Compound & Space group & Case & Functional & Result & lab value \\
\hline
Rb2KYBr6 & P21/c & - & r²SCAN+rVV10 & ρ 3.70 g cm⁻³; energy above the convex hull of competing phases 7 meV/atom; E$_{coh}$ per atom 3.67 eV per atom & - \\
B$_{2}$CuOs$_{5}$Ta$_{2}$ & P4/mbm & - & DFT (PBE) & ρ 17.78 g cm⁻³; energy above the convex hull of competing phases 96 meV/atom; E$_{coh}$ per atom 7.67 eV per atom; DOS at the Fermi level 0.69 per eV per atom & - \\
Cs2LiAlP2 & P-4m2 & - & r²SCAN+rVV10 & ρ 3.85 g cm⁻³; energy above the convex hull of competing phases 75 meV/atom; E$_{coh}$ per atom 3.05 eV per atom & - \\
TiOsSi & P63/mmc & - & DFT (PBE) & ρ 10.34 g cm⁻³; energy above the convex hull of competing phases 235 meV/atom; E$_{coh}$ per atom 6.63 eV per atom; DOS at the Fermi level 0.71 per eV per atom & - \\
Cs2PbF6 & Fm-3m & - & DFT (r2SCAN) & ρ 4.93 g cm⁻³; energy above the convex hull of competing phases 30 meV/atom; E$_{coh}$ per atom 3.68 eV per atom & - \\
Sb$_{3}$Sc$_{5}$ & P6$_{3}$/mcm & - & DFT (PBEsol) & ρ 5.55 g cm⁻³; DOS at the Fermi level 0.89 per eV per atom & - \\
KSr2BiTe4 & P4/mmm & - & DFT (r2SCAN) & ρ 5.30 g cm⁻³; energy above the convex hull of competing phases 149 meV/atom; E$_{coh}$ per atom 3.22 eV per atom; DOS at the Fermi level 0.21 per eV per atom & - \\
La$_{2}$MnO$_{4}$ & Cmce & - & r²SCAN+U & ρ 6.40 g cm⁻³ & - \\
CaNbN2 & R-3m & - & r²SCAN+rVV10 & ρ 5.56 g cm⁻³; E$_{coh}$ per atom 6.09 eV per atom; DOS at the Fermi level 0.40 per eV per atom & - \\
B$_{6}$OsU$_{2}$ & Pbam & - & DFT (r2SCAN) & ρ 12.62 g cm⁻³; energy above the convex hull of competing phases -2 meV/atom; E$_{coh}$ per atom 6.80 eV per atom; DOS at the Fermi level 0.55 per eV per atom & - \\
PRu$_{3}$S$_{2}$Sc$_{3}$ & P$\bar{6}$2m & - & DFT (PBE) & ρ 6.61 g cm⁻³; energy above the convex hull of competing phases 155 meV/atom; E$_{coh}$ per atom 5.78 eV per atom; DOS at the Fermi level 0.73 per eV per atom & - \\
AsCrNa & Pnma & - & r²SCAN+rVV10 & ρ 4.25 g cm⁻³; energy above the convex hull of competing phases 27 meV/atom; E$_{coh}$ per atom 3.05 eV per atom; DOS at the Fermi level 0.28 per eV per atom & - \\
RhRu$_{2}$Ta$_{3}$ & Pmma & - & DFT (r2SCAN) & ρ 14.88 g cm⁻³; energy above the convex hull of competing phases 75 meV/atom; E$_{coh}$ per atom 7.37 eV per atom; DOS at the Fermi level 0.84 per eV per atom & - \\
PbS$_{2}$Sn & P2$_{1}$/m & - & DFT (r2SCAN) & ρ 6.16 g cm⁻³; energy above the convex hull of competing phases 14 meV/atom; E$_{coh}$ per atom 3.56 eV per atom & PbS2Sn (teallite, Pnma): density = 6.501 g/cm³ \\
silver(II) fluoride & C2/m & - & r²SCAN+rVV10 & ρ 6.14 g cm⁻³; energy above the convex hull of competing phases 83 meV/atom; E$_{coh}$ per atom 2.91 eV per atom & AgF2 (Pbca): density = 5.942 g/cm³ (293 K) \\
EuLi$_{2}$O$_{4}$Si & I$\bar{4}$2m & - & DFT (PBE) & ρ 4.70 g cm⁻³; E$_{coh}$ per atom 5.40 eV per atom & - \\
B$_{4}$Ru$_{4}$Y & P4$_{2}$/nmc & - & DFT (r2SCAN) & ρ 8.54 g cm⁻³; energy above the convex hull of competing phases 44 meV/atom; E$_{coh}$ per atom 6.50 eV per atom; DOS at the Fermi level 0.62 per eV per atom & - \\
As$_{6}$Mn$_{6}$Na$_{5}$ & Cmm2 & - & DFT (PBE) & ρ 4.23 g cm⁻³; energy above the convex hull of competing phases 25 meV/atom; E$_{coh}$ per atom 3.11 eV per atom; DOS at the Fermi level 0.28 per eV per atom & - \\
Mg$_{2}$MoO$_{8}$W & C2 & spin polarisation off & DFT (r2SCAN) & ρ 5.21 g cm⁻³; E$_{coh}$ per atom 5.83 eV per atom & - \\
PbSn2Br2F4 & Fmm2 & - & vdW-DF-cx & ρ 6.01 g cm⁻³ & - \\
AlLaS$_{3}$ & Pnma & - & DFT (PBE) & ρ 4.17 g cm⁻³; energy above the convex hull of competing phases 50 meV/atom; E$_{coh}$ per atom 4.99 eV per atom & - \\
Br$_{6}$ReV & P$\bar{6}$2m & - & r²SCAN+U+rVV10 & ρ 5.31 g cm⁻³; energy above the convex hull of competing phases 51 meV/atom & - \\
Ba$_{2}$O$_{4}$V & I4/mmm & - & r²SCAN+U & ρ 6.09 g cm⁻³; energy above the convex hull of competing phases 15 meV/atom & - \\
CaO$_{6}$Ru$_{2}$ & Pmn2$_{1}$ & - & DFT (r2SCAN) & ρ 5.32 g cm⁻³; energy above the convex hull of competing phases 118 meV/atom; E$_{coh}$ per atom 5.06 eV per atom & - \\